Computed values

When NiAs-type CuSn is calculated with r2SCAN (remark: not checked against measurements), the product ρλ of resistivity and mean free path (constant mean free path, along a) is 8.77 ×10⁻¹⁶ Ω m², the product ρλ of resistivity and mean free path (constant mean free path, along c) is 10.3 ×10⁻¹⁶ Ω m² and the product ρλ of resistivity and mean free path (constant mean free path, averaged over directions) is 9.22 ×10⁻¹⁶ Ω m².
When RbIn4 (space group I4/mmm) (r2SCAN structure) is calculated with r2SCAN, the product ρλ of resistivity and mean free path (constant mean free path, along a) is 17.4 ×10⁻¹⁶ Ω m², the product ρλ of resistivity and mean free path (constant mean free path, along c) is 50.3 ×10⁻¹⁶ Ω m² and the product ρλ of resistivity and mean free path (constant mean free path, from the conductivity's mean over directions) is 22.2 ×10⁻¹⁶ Ω m².
When orthorhombic SrZn₂ intermetallic (space group Imma, #74) (geometry optimized at the r²SCAN level, axis convention a < c < b) is calculated with r2SCAN with spin–orbit coupling, the product ρλ of resistivity and mean free path (constant mean free path, along a) is 20.7 ×10⁻¹⁶ Ω m², the product ρλ of resistivity and mean free path (constant mean free path, along b) is 19.7 ×10⁻¹⁶ Ω m², the product ρλ of resistivity and mean free path (constant mean free path, along c) is 19.7 ×10⁻¹⁶ Ω m² and the product ρλ of resistivity and mean free path (constant mean free path, from the conductivity's mean over directions) is 20.0 ×10⁻¹⁶ Ω m².
When trigonal Pd₂In₃ intermetallic (space group P-3m1, #164) (cell and coordinates from the r²SCAN meta-GGA) is calculated with r2SCAN, the product ρλ of resistivity and mean free path (constant mean free path, along a) is 13.2 ×10⁻¹⁶ Ω m², the product ρλ of resistivity and mean free path (constant mean free path, along c) is 19.5 ×10⁻¹⁶ Ω m² and the product ρλ of resistivity and mean free path (constant mean free path, from the conductivity's mean over directions) is 14.8 ×10⁻¹⁶ Ω m².
When orthorhombic TaFeP (tantalum iron phosphide) (space group Pnma, #62) (structure optimized with r2SCAN, axes chosen so that c > a > b) is calculated with r2SCAN with spin–orbit coupling, the product ρλ of resistivity and mean free path (constant mean free path, along a) is 50.2 ×10⁻¹⁶ Ω m², the product ρλ of resistivity and mean free path (constant mean free path, along b) is 32.1 ×10⁻¹⁶ Ω m², the product ρλ of resistivity and mean free path (constant mean free path, along c) is 42.0 ×10⁻¹⁶ Ω m² and the product ρλ of resistivity and mean free path (constant mean free path, from the conductivity's mean over directions) is 40.0 ×10⁻¹⁶ Ω m².
We ran r2SCAN on SrHgSn (space group P63mc) (r2SCAN structure) (remark: its Fermi surface is small, so slight doping could change this greatly) and found that its product ρλ of resistivity and mean free path (constant mean free path, along a) is 137 ×10⁻¹⁶ Ω m², its product ρλ of resistivity and mean free path (constant mean free path, along c) is 206 ×10⁻¹⁶ Ω m² and its product ρλ of resistivity and mean free path (constant mean free path, from the conductivity's mean over directions) is 154 ×10⁻¹⁶ Ω m².
When LaRu4P12 (space group Im-3) (r2SCAN structure) is calculated with r2SCAN with spin–orbit coupling, the product ρλ of resistivity and mean free path (constant mean free path) is 50.7 ×10⁻¹⁶ Ω m².
When tetragonal Y₂Au₂In intermetallic (space group P4/mbm, #127) (cell and coordinates from the r²SCAN meta-GGA) is calculated with r2SCAN with spin–orbit coupling, the product ρλ of resistivity and mean free path (constant mean free path, along a) is 34.2 ×10⁻¹⁶ Ω m², the product ρλ of resistivity and mean free path (constant mean free path, along c) is 9.40 ×10⁻¹⁶ Ω m² and the product ρλ of resistivity and mean free path (constant mean free path, from the conductivity's mean over directions) is 18.2 ×10⁻¹⁶ Ω m².
When monoclinic La₄B₂CI₅ (space group C2/m, #12) (structure optimized with r2SCAN, axes chosen so that a > c > b) is calculated with LAK (remark: without dispersion, so weakly bound layers or chains may lie too far apart), the product ρλ of resistivity and mean free path (constant mean free path, from the conductivity's mean over directions) is 119 ×10⁻¹⁶ Ω m².
We ran HSE06 on Re2P (space group Pnma) (r2SCAN structure, axes b < a < c) and found that its product ρλ of resistivity and mean free path (constant mean free path, along a) is 18.9 ×10⁻¹⁶ Ω m², its product ρλ of resistivity and mean free path (constant mean free path, along b) is 12.6 ×10⁻¹⁶ Ω m², its product ρλ of resistivity and mean free path (constant mean free path, along c) is 11.3 ×10⁻¹⁶ Ω m² and its product ρλ of resistivity and mean free path (constant mean free path, from the conductivity's mean over directions) is 13.6 ×10⁻¹⁶ Ω m².
When B31 NiSi (structure optimized with r2SCAN, axes chosen so that c > a > b) is calculated with PBEsol, the product ρλ of resistivity and mean free path (constant mean free path, along a) is 10.5 ×10⁻¹⁶ Ω m², the product ρλ of resistivity and mean free path (constant mean free path, along b) is 12.8 ×10⁻¹⁶ Ω m², the product ρλ of resistivity and mean free path (constant mean free path, along c) is 14.5 ×10⁻¹⁶ Ω m² and the product ρλ of resistivity and mean free path (constant mean free path, from the conductivity's mean over directions) is 12.4 ×10⁻¹⁶ Ω m².
When orthorhombic K₂SnBi intermetallic (space group Pbcm, #57) (r²SCAN geometry, c < a < b setting) is calculated with LAK (remark: without dispersion, so weakly bound layers or chains may lie too far apart), the product ρλ of resistivity and mean free path (constant mean free path, along a) is 487 ×10⁻¹⁶ Ω m², the product ρλ of resistivity and mean free path (constant mean free path, along b) is 312 ×10⁻¹⁶ Ω m², the product ρλ of resistivity and mean free path (constant mean free path, along c) is 30.7 ×10⁻¹⁶ Ω m² and the product ρλ of resistivity and mean free path (constant mean free path, from the conductivity's mean over directions) is 79.3 ×10⁻¹⁶ Ω m².
When half-Heusler MgNiBi is calculated with PBEsol (remark: not checked against measurements), the product ρλ of resistivity and mean free path (constant mean free path) is 11.3 ×10⁻¹⁶ Ω m².
When hexagonal BaSn₃ intermetallic (space group P6₃/mmc, #194) (cell and coordinates from the r²SCAN meta-GGA) is calculated with r2SCAN with spin–orbit coupling, the product ρλ of resistivity and mean free path (constant mean free path, along a) is 53.8 ×10⁻¹⁶ Ω m², the product ρλ of resistivity and mean free path (constant mean free path, along c) is 8.68 ×10⁻¹⁶ Ω m² and the product ρλ of resistivity and mean free path (constant mean free path, from the conductivity's mean over directions) is 19.7 ×10⁻¹⁶ Ω m².
When tetragonal CaRh₂Si₂ (calcium rhodium silicide) (space group I4/mmm, #139) (cell and coordinates from the r²SCAN meta-GGA) is calculated with HSE06, the product ρλ of resistivity and mean free path (constant mean free path, along a) is 19.8 ×10⁻¹⁶ Ω m², the product ρλ of resistivity and mean free path (constant mean free path, along c) is 12.9 ×10⁻¹⁶ Ω m² and the product ρλ of resistivity and mean free path (constant mean free path, from the conductivity's mean over directions) is 16.8 ×10⁻¹⁶ Ω m².
When monoclinic Sc₃RuC₄ (scandium ruthenium carbide) (space group C2/m, #12) (structure optimized with r2SCAN, axes chosen so that a > c > b) is calculated with r2SCAN, the product ρλ of resistivity and mean free path (constant mean free path, from the conductivity's mean over directions) is 27.1 ×10⁻¹⁶ Ω m².